crystal, case, theory, ground-state q_Bader(Ir) [e], q_Bader(Ir) with the core hole (hole charge included) [e]
"Ir(111), with a quarter layer of O in fcc hollows (2×2)", "surface Ir atom (bonded to O and 9 Ir, and to N of the adsorbate; 1.1 Å below the adsorbate-free surface's top heavy atom; one of 2 alike) beside adsorbed atomic N, coverage 0.98 per nm²", r2SCAN on r2SCAN+rVV10 geometries, 0.42, 0.25